First-principles data

CaF<sub>2</sub> in Fm-3m, diffusion of interstitial P, path: the lowest for long-range travel within one plane, charge -1 by r²SCAN (remark: a rival form or path lies close; not checked against measurements) => ΔV<sub>m</sub> (> 0 if the migration barrier rises under compression) -1.9 Å3, lowest slope of migration energy vs. tensile biaxial strain in the (001) plane among hop orientations -96 meV/%, strain derivative of the migration barrier for biaxial strain in the (001) plane (tensile positive), maximum over orientations 71 meV/%, minimum strain derivative of the migration barrier over orientations, uniaxial stress along [110] (tensile strain positive) -140 meV/%, (∂E<sub>m</sub>/∂ε)_max over orientations, uniaxial stress along [110], tension positive 89 meV/%
wurtzite ZnO in P63mc, Mn migration by the interstitial mechanism, path: the lowest for long-range travel, charge +2 by PBEsol (remark: a rival form or path lies close; not checked against measurements) => ΔV<sub>m</sub> (> 0 if the migration barrier rises under compression) 1.7 Å3
cassiterite (SnO<sub>2</sub>), vacancy-mediated N diffusion on the O sublattice, path: the lowest for long-range travel along one line, charge +1 by r²SCAN (remark: a rival form or path lies close; not checked against measurements) => ΔV<sub>m</sub> (> 0 if the migration barrier rises under compression) -1.5 Å3, strain derivative of the migration barrier for biaxial strain in the (001) plane (tensile positive) 65 meV/%, minimum strain derivative of the migration barrier over orientations, uniaxial stress along [100] (tensile strain positive) -48 meV/%, (∂E<sub>m</sub>/∂ε)_max over orientations, uniaxial stress along [100], tension positive 74 meV/%
c-In<sub>2</sub>O<sub>3</sub>, vacancy-mediated Mg diffusion on the In sublattice, path: the lowest for long-range travel, charge -4 by HSE06 (remark: the pair may not be bound; a rival form or path lies close; not checked against measurements) => ΔV<sub>m</sub> (> 0 if the migration barrier rises under compression) 3.7 Å3, lowest slope of migration energy vs. tensile biaxial strain in the (001) plane among hop orientations -119 meV/%, strain derivative of the migration barrier for biaxial strain in the (001) plane (tensile positive), maximum over orientations 105 meV/%, minimum strain derivative of the migration barrier over orientations, uniaxial stress along [110] (tensile strain positive) -89 meV/%, (∂E<sub>m</sub>/∂ε)_max over orientations, uniaxial stress along [110], tension positive 76 meV/%
fluorite-type CoSi<sub>2</sub>, vacancy-mediated Zr diffusion on the Co sublattice, path: the lowest for long-range travel by RPBE (remark: a rival form or path lies close; not checked against measurements) => ΔV<sub>m</sub> (> 0 if the migration barrier rises under compression) 2.3 Å3, lowest slope of migration energy vs. tensile biaxial strain in the (001) plane among hop orientations -76 meV/%, strain derivative of the migration barrier for biaxial strain in the (001) plane (tensile positive), maximum over orientations 44 meV/%, minimum strain derivative of the migration barrier over orientations, uniaxial stress along [100] (tensile strain positive) -44 meV/%, (∂E<sub>m</sub>/∂ε)_max over orientations, uniaxial stress along [100], tension positive 30 meV/%
beta-SiC, vacancy-mediated N diffusion on the Si sublattice, path: the lowest for long-range travel, charge -1 by PBEsol (remark: a rival form or path lies close; not checked against measurements) => ΔV<sub>m</sub> (> 0 if the migration barrier rises under compression) 8.6 Å3, lowest slope of migration energy vs. tensile biaxial strain in the (001) plane among hop orientations -216 meV/%, strain derivative of the migration barrier for biaxial strain in the (001) plane (tensile positive), maximum over orientations -74 meV/%, minimum strain derivative of the migration barrier over orientations, uniaxial stress along [110] (tensile strain positive) -220 meV/%, (∂E<sub>m</sub>/∂ε)_max over orientations, uniaxial stress along [110], tension positive 141 meV/%
Si, diffusion of interstitial O, path: the lowest for long-range travel, charge 0 by HSE06 (remark: the same calculation in r2SCAN missed its lab check) => ΔV<sub>m</sub> (> 0 if the migration barrier rises under compression) -7.5 Å3, lowest slope of migration energy vs. tensile biaxial strain in the (001) plane among hop orientations 25 meV/%, strain derivative of the migration barrier for biaxial strain in the (001) plane (tensile positive), maximum over orientations 123 meV/%, minimum strain derivative of the migration barrier over orientations, uniaxial stress along [110] (tensile strain positive) 12 meV/%, (∂E<sub>m</sub>/∂ε)_max over orientations, uniaxial stress along [110], tension positive 87 meV/%
Rh in Fm-3m, W migration by the vacancy mechanism, path: the lowest for long-range travel, on Rh's site, paired with a vacancy of Rh by r²SCAN (remark: a rival form or path lies close; the same calculation in PBEsol missed its lab check) => ΔV<sub>m</sub> (> 0 if the migration barrier rises under compression) 2.1 Å3, lowest slope of migration energy vs. tensile biaxial strain in the (111) plane among hop orientations -69 meV/%, strain derivative of the migration barrier for biaxial strain in the (111) plane (tensile positive), maximum over orientations -41 meV/%, minimum strain derivative of the migration barrier over orientations, uniaxial stress along [100] (tensile strain positive) -118 meV/%, (∂E<sub>m</sub>/∂ε)_max over orientations, uniaxial stress along [100], tension positive 37 meV/%
Nb, vacancy-mediated Mo diffusion on the Nb sublattice, path: the lowest for long-range travel by r²SCAN (remark: a rival form or path lies close; an unconfirmed saddle; the same calculation in PBEsol missed its lab check) => ΔV<sub>m</sub> (> 0 if the migration barrier rises under compression) -0.2 Å3, lowest slope of migration energy vs. tensile biaxial strain in the (110) plane among hop orientations -63 meV/%, strain derivative of the migration barrier for biaxial strain in the (110) plane (tensile positive), maximum over orientations 65 meV/%, strain derivative of the migration barrier for uniaxial stress along [100] (tensile strain positive) 1 meV/%
alpha-Ti, diffusion of interstitial B, path: the lowest for long-range travel within one plane by r²SCAN (remark: the same calculation in PBEsol missed its lab check) => ΔV<sub>m</sub> (> 0 if the migration barrier rises under compression) -2.2 Å3, strain derivative of the migration barrier for biaxial strain in the (001) plane (tensile positive) -8 meV/%, minimum strain derivative of the migration barrier over orientations, uniaxial stress along [100] (tensile strain positive) -56 meV/%, (∂E<sub>m</sub>/∂ε)_max over orientations, uniaxial stress along [100], tension positive 24 meV/%
Ir, vacancy-mediated Re diffusion on the Ir sublattice, path: the lowest for long-range travel by RPBE (remark: a rival form or path lies close; the same calculation in PBEsol missed its lab check) => ΔV<sub>m</sub> (> 0 if the migration barrier rises under compression) 3.9 Å3, lowest slope of migration energy vs. tensile biaxial strain in the (111) plane among hop orientations -148 meV/%, strain derivative of the migration barrier for biaxial strain in the (111) plane (tensile positive), maximum over orientations -96 meV/%, minimum strain derivative of the migration barrier over orientations, uniaxial stress along [100] (tensile strain positive) -175 meV/%, (∂E<sub>m</sub>/∂ε)_max over orientations, uniaxial stress along [100], tension positive 33 meV/%
rhombohedral LaAlO<sub>3</sub> in R-3c, diffusion of interstitial Na, path: the lowest for long-range travel, charge +1 by HSE06 (remark: rough, as the host's stress is far from linear; not checked against measurements) => ΔV<sub>m</sub> (> 0 if the migration barrier rises under compression) 2.1 Å3, strain derivative of the migration barrier for biaxial strain in the (001) plane (tensile positive) -222 meV/%, minimum strain derivative of the migration barrier over orientations, uniaxial stress along [100] (tensile strain positive) -282 meV/%, (∂E<sub>m</sub>/∂ε)_max over orientations, uniaxial stress along [100], tension positive 68 meV/%
Au, vacancy-mediated Ge diffusion on the Au sublattice, path: the lowest for long-range travel by r²SCAN (remark: a rival form or path lies close; the same calculation in PBEsol missed its lab check) => ΔV<sub>m</sub> (> 0 if the migration barrier rises under compression) 2.2 Å3, lowest slope of migration energy vs. tensile biaxial strain in the (111) plane among hop orientations -41 meV/%, strain derivative of the migration barrier for biaxial strain in the (111) plane (tensile positive), maximum over orientations 30 meV/%, minimum strain derivative of the migration barrier over orientations, uniaxial stress along [100] (tensile strain positive) -30 meV/%, (∂E<sub>m</sub>/∂ε)_max over orientations, uniaxial stress along [100], tension positive 13 meV/%
W, vacancy-mediated In diffusion on the W sublattice, path: the lowest for long-range travel by RPBE (remark: the same calculation in PBEsol missed its lab check) => ΔV<sub>m</sub> (> 0 if the migration barrier rises under compression) 1.0 Å3, lowest slope of migration energy vs. tensile biaxial strain in the (110) plane among hop orientations -89 meV/%, strain derivative of the migration barrier for biaxial strain in the (110) plane (tensile positive), maximum over orientations 65 meV/%, minimum strain derivative of the migration barrier over orientations, uniaxial stress along [100] (tensile strain positive) -14 meV/%, (∂E<sub>m</sub>/∂ε)_max over orientations, uniaxial stress along [100], tension positive 4 meV/%
zinc-blende SiGe, diffusion of interstitial S, an ordered alloy, path: the lowest for long-range travel, charge 0 by HSE06 (remark: a rival form or path lies close; not checked against measurements) => ΔV<sub>m</sub> (> 0 if the migration barrier rises under compression) 0.2 Å3, lowest slope of migration energy vs. tensile biaxial strain in the (001) plane among hop orientations -95 meV/%, strain derivative of the migration barrier for biaxial strain in the (001) plane (tensile positive), maximum over orientations 186 meV/%, minimum strain derivative of the migration barrier over orientations, uniaxial stress along [110] (tensile strain positive) -52 meV/%, (∂E<sub>m</sub>/∂ε)_max over orientations, uniaxial stress along [110], tension positive 122 meV/%
Cu, vacancy-mediated vanadium diffusion on the Cu sublattice, path: the lowest for long-range travel by RPBE (remark: the same calculation in PBEsol missed its lab check) => ΔV<sub>m</sub> (> 0 if the migration barrier rises under compression) 1.8 Å3, lowest slope of migration energy vs. tensile biaxial strain in the (111) plane among hop orientations -23 meV/%, strain derivative of the migration barrier for biaxial strain in the (111) plane (tensile positive), maximum over orientations -15 meV/%, minimum strain derivative of the migration barrier over orientations, uniaxial stress along [100] (tensile strain positive) -56 meV/%, (∂E<sub>m</sub>/∂ε)_max over orientations, uniaxial stress along [100], tension positive 31 meV/%
ferroelectric orthorhombic HfO<sub>2</sub>, diffusion of interstitial Ru, path: the lowest for long-range travel along one line, charge +1 by HSE06 (remark: a rival form or path lies close; not checked against measurements) => ΔV<sub>m</sub> (> 0 if the migration barrier rises under compression) 3.6 Å3
wurtzite AlN in P63mc, Si migration by the vacancy mechanism, path: the lowest for long-range travel within one plane, on Al's site, paired with a vacancy of Al, charge -2 by r²SCAN (remark: a rival form or path lies close; not checked against measurements) => ΔV<sub>m</sub> (> 0 if the migration barrier rises under compression) -4.0 Å3, strain derivative of the migration barrier for biaxial strain in the (001) plane (tensile positive) 92 meV/%, minimum strain derivative of the migration barrier over orientations, uniaxial stress along [100] (tensile strain positive) -17 meV/%, (∂E<sub>m</sub>/∂ε)_max over orientations, uniaxial stress along [100], tension positive 133 meV/%
Mo, vacancy-mediated Mn diffusion on the Mo sublattice, path: the lowest for long-range travel by RPBE (remark: a rival form or path lies close; a doubtful electronic state; the same calculation in PBEsol missed its lab check) => ΔV<sub>m</sub> (> 0 if the migration barrier rises under compression) -0.8 Å3, lowest slope of migration energy vs. tensile biaxial strain in the (110) plane among hop orientations -32 meV/%, strain derivative of the migration barrier for biaxial strain in the (110) plane (tensile positive), maximum over orientations 51 meV/%, minimum strain derivative of the migration barrier over orientations, uniaxial stress along [100] (tensile strain positive) -5 meV/%, (∂E<sub>m</sub>/∂ε)_max over orientations, uniaxial stress along [100], tension positive 12 meV/%
β-Ga<sub>2</sub>O<sub>3</sub>, diffusion of interstitial C, path: the lowest for long-range travel along one line, charge +4 by HSE06 (remark: a rival form or path lies close; not checked against measurements) => ΔV<sub>m</sub> (> 0 if the migration barrier rises under compression) -0.7 Å3, strain derivative of the migration barrier for biaxial strain in the (001) plane (tensile positive) 13 meV/%, strain derivative of the migration barrier for uniaxial stress along [100] (tensile strain positive) 6 meV/%
rutile GeO2 in P42/mnm, F migration by the vacancy mechanism, path: the lowest for long-range travel along one line, on O's site, paired with a vacancy of O, charge +3 by PBEsol (remark: the pair may not be bound; a rival form or path lies close; not checked against measurements) => ΔV<sub>m</sub> (> 0 if the migration barrier rises under compression) 1.6 Å3, strain derivative of the migration barrier for biaxial strain in the (001) plane (tensile positive) 43 meV/%, minimum strain derivative of the migration barrier over orientations, uniaxial stress along [100] (tensile strain positive) -10 meV/%, (∂E<sub>m</sub>/∂ε)_max over orientations, uniaxial stress along [100], tension positive 31 meV/%
wurtzite GaN in P63mc, Fe migration by the vacancy mechanism, path: the lowest for long-range travel within one plane, on Ga's site, paired with a vacancy of Ga, charge -3 by PBEsol (remark: a rival form or path lies close; not checked against measurements) => ΔV<sub>m</sub> (> 0 if the migration barrier rises under compression) -2.8 Å3
monoclinic ZrO2 in P21/c, Nb migration by the vacancy mechanism, path: the lowest for long-range travel along one line, on Zr's site, paired with a vacancy of Zr, charge -3 by HSE06 (remark: a rival form or path lies close; not checked against measurements) => ΔV<sub>m</sub> (> 0 if the migration barrier rises under compression) 5.5 Å3, strain derivative of the migration barrier for biaxial strain in the (001) plane (tensile positive) 24 meV/%, strain derivative of the migration barrier for uniaxial stress along [100] (tensile strain positive) -65 meV/%
Pt, vacancy-mediated Cu diffusion on the Pt sublattice, path: the lowest for long-range travel by PBEsol (remark: a rival form or path lies close; this method missed its lab check) => ΔV<sub>m</sub> (> 0 if the migration barrier rises under compression) 2.0 Å3, lowest slope of migration energy vs. tensile biaxial strain in the (111) plane among hop orientations -57 meV/%, strain derivative of the migration barrier for biaxial strain in the (111) plane (tensile positive), maximum over orientations -19 meV/%, minimum strain derivative of the migration barrier over orientations, uniaxial stress along [100] (tensile strain positive) -89 meV/%, (∂E<sub>m</sub>/∂ε)_max over orientations, uniaxial stress along [100], tension positive 35 meV/%
HfZrO4 in Pc, B migration by the interstitial mechanism, an ordered alloy, path: the lowest for long-range travel along one line, charge -1 by PBEsol (remark: a rival form or path lies close; not checked against measurements) => ΔV<sub>m</sub> (> 0 if the migration barrier rises under compression) 2.5 Å3, strain derivative of the migration barrier for biaxial strain in the (001) plane (tensile positive) 31 meV/%, strain derivative of the migration barrier for uniaxial stress along [100] (tensile strain positive) 48 meV/%
Al, Al vacancy migration, path: a nearest-neighbour hop by RPBE (remark: the same calculation in PBEsol missed its lab check) => ΔV<sub>m</sub> (> 0 if the migration barrier rises under compression) 3.5 Å3, lowest slope of migration energy vs. tensile biaxial strain in the (111) plane among hop orientations -20 meV/%, strain derivative of the migration barrier for biaxial strain in the (111) plane (tensile positive), maximum over orientations -15 meV/%, minimum strain derivative of the migration barrier over orientations, uniaxial stress along [100] (tensile strain positive) -40 meV/%, (∂E<sub>m</sub>/∂ε)_max over orientations, uniaxial stress along [100], tension positive 13 meV/%
cubic Sc<sub>2</sub>O<sub>3</sub> in Ia-3, vacancy-mediated N diffusion on the O sublattice, path: the lowest for long-range travel, charge +1 by r²SCAN (remark: a rival form or path lies close; not checked against measurements) => ΔV<sub>m</sub> (> 0 if the migration barrier rises under compression) 4.0 Å3, lowest slope of migration energy vs. tensile biaxial strain in the (001) plane among hop orientations -141 meV/%, strain derivative of the migration barrier for biaxial strain in the (001) plane (tensile positive), maximum over orientations 11 meV/%, minimum strain derivative of the migration barrier over orientations, uniaxial stress along [110] (tensile strain positive) -96 meV/%, (∂E<sub>m</sub>/∂ε)_max over orientations, uniaxial stress along [110], tension positive 21 meV/%
Ta in Im-3m, vacancy-mediated W diffusion on the Ta sublattice, path: the lowest for long-range travel by PBEsol (remark: this method missed its lab check) => ΔV<sub>m</sub> (> 0 if the migration barrier rises under compression) 0.7 Å3, lowest slope of migration energy vs. tensile biaxial strain in the (110) plane among hop orientations -26 meV/%, strain derivative of the migration barrier for biaxial strain in the (110) plane (tensile positive), maximum over orientations 8 meV/%, strain derivative of the migration barrier for uniaxial stress along [100] (tensile strain positive) -2 meV/%
CuAu-type InGaAs<sub>2</sub>, diffusion of interstitial Zn, an ordered alloy, path: the lowest for long-range travel within one plane, charge +2 by HSE06 (remark: a rival form or path lies close; not checked against measurements) => ΔV<sub>m</sub> (> 0 if the migration barrier rises under compression) -4.2 Å3, strain derivative of the migration barrier for biaxial strain in the (001) plane (tensile positive) 18 meV/%, minimum strain derivative of the migration barrier over orientations, for tensile strain under uniaxial stress along [100] of the tetragonal cell 6 meV/%, (∂E<sub>m</sub>/∂ε)_max over orientations, uniaxial stress along [100] in the tetragonal setting, tension positive 12 meV/%
GaAs, diffusion of interstitial Cl, path: the lowest for long-range travel, charge +1 by HSE06 (remark: a rival form or path lies close; the same calculation in r2SCAN missed its lab check) => ΔV<sub>m</sub> (> 0 if the migration barrier rises under compression) 4.1 Å3, lowest slope of migration energy vs. tensile biaxial strain in the (001) plane among hop orientations -57 meV/%, strain derivative of the migration barrier for biaxial strain in the (001) plane (tensile positive), maximum over orientations 50 meV/%, minimum strain derivative of the migration barrier over orientations, uniaxial stress along [110] (tensile strain positive) -28 meV/%, (∂E<sub>m</sub>/∂ε)_max over orientations, uniaxial stress along [110], tension positive 27 meV/%
diamond-cubic Ge in Fd-3m, V migration by the interstitial mechanism, path: the lowest for long-range travel, charge +2 by HSE06 (remark: the same calculation in r2SCAN missed its lab check) => ΔV<sub>m</sub> (> 0 if the migration barrier rises under compression) 8.6 Å3, strain derivative of the migration barrier for biaxial strain in the (001) plane (tensile positive) -50 meV/%, minimum strain derivative of the migration barrier over orientations, uniaxial stress along [110] (tensile strain positive) -29 meV/%, (∂E<sub>m</sub>/∂ε)_max over orientations, uniaxial stress along [110], tension positive -20 meV/%
α-Al<sub>2</sub>O<sub>3</sub>, vacancy-mediated C diffusion on the O sublattice, path: the lowest for long-range travel, charge -2 by PBEsol (remark: a rival form or path lies close; not checked against measurements) => ΔV<sub>m</sub> (> 0 if the migration barrier rises under compression) 3.5 Å3, strain derivative of the migration barrier for biaxial strain in the (001) plane (tensile positive) -72 meV/%, minimum strain derivative of the migration barrier over orientations, uniaxial stress along [100] (tensile strain positive) -72 meV/%, (∂E<sub>m</sub>/∂ε)_max over orientations, uniaxial stress along [100], tension positive 16 meV/%